Simulation summary

## hexagonal titanium silicide (Ti<sub>5</sub>Si<sub>3</sub>) (P6<sub>3</sub>/mcm), interstitial bromine, HBr/H<sub>2</sub> atmosphere at 1 bar per gas, in the absence of compound formation
PBEsol on rescaled r²SCAN geometries results
remark: not checked against measurements
log10 of the bromine solubility (atoms per host atom) at 100 °C: -5.4
log10 of the bromine solubility (atoms per host atom) at 400 °C: -5.8
log10 of the bromine solubility (atoms per host atom) at 800 °C: -5.9

## cubic Co (Fm-3m), Br–vacancy complex, ferromagnetic phase, vacancy content at equilibrium, exposed to 1 bar of HBr and 1 bar of H<sub>2</sub>, barring compound precipitation
r²SCAN on rescaled RPBE geometries results
remark: not checked against measurements; this functional tends to overestimate metals' moments
log10 of the bromine solubility (atoms per host atom) at 100 °C: -59.8
log10 of the bromine solubility (atoms per host atom) at 400 °C: -35.1
log10 of the bromine solubility (atoms per host atom) at 800 °C: -23.5